First-principles data

Formula; System; Functional; Remark; Result
an extra Ge atom in amorphous Ru72B28; relaxed from the largest voids, mean over sites; PBEsol on r²SCAN geometries; "the same calculation in r2SCAN missed its lab check; a learned potential made the glass; some hops end in hardly any well; single hops understate the barrier to diffusion"; barrier of the easiest single hop 1.91 eV
interstitially incorporated Zn in amorphous Mo2C; optimized from starting points in the largest free-volume pockets, avg. over sites; PBEsol on r²SCAN geometries; "the same calculation in r2SCAN missed its lab check; a learned potential made the glass; single hops understate the barrier to diffusion"; "barrier of the easiest single hop 1.38 eV; solution energy at the easiest hop's saddle (against bulk Zn) 2.91 eV"
interstitially incorporated V in amorphous ZrB2; optimized from starting points in the largest free-volume pockets, avg. over sites; PBEsol on r²SCAN geometries; "the same calculation in r2SCAN missed its lab check; a learned potential made the glass; other atoms move most in some hops; single hops understate the barrier to diffusion"; "barrier of the easiest single hop 2.16 eV; solution energy at the easiest hop's saddle (against bulk V) 2.25 eV"
interstitially incorporated Si in amorphous Ni50Zr50; optimized from starting points in the largest free-volume pockets, avg. over sites; RPBE on r²SCAN geometries; "the same calculation in r2SCAN missed its lab check; a learned potential made the glass; single hops understate the barrier to diffusion"; barrier of the easiest single hop 0.73 eV
an extra La atom in amorphous Ni60Nb40; relaxed from the largest voids, mean over sites; PBEsol on r²SCAN geometries; "the same calculation in r2SCAN missed its lab check; a learned potential made the glass; other atoms move most in some hops; single hops understate the barrier to diffusion"; barrier of the easiest single hop 1.82 eV
an extra B atom in amorphous Pd80Si20; relaxed from the largest voids, mean over sites; PBEsol on r²SCAN geometries; "the same calculation in r2SCAN missed its lab check; a learned potential made the glass; single hops understate the barrier to diffusion"; barrier of the easiest single hop 0.62 eV
interstitially incorporated P in amorphous Cu50Zr50; optimized from starting points in the largest free-volume pockets, avg. over sites; r²SCAN; "this method missed its lab check; a learned potential made the glass; some hops end in hardly any well; single hops understate the barrier to diffusion"; barrier of the easiest single hop 1.05 eV
interstitially incorporated Sn in amorphous Ta39Al14N47; optimized from starting points in the largest free-volume pockets, avg. over sites; r²SCAN; "this method missed its lab check; a learned potential made the glass; single hops understate the barrier to diffusion"; "barrier of the easiest single hop 2.02 eV; solution energy at the easiest hop's saddle (against bulk Sn) 4.66 eV"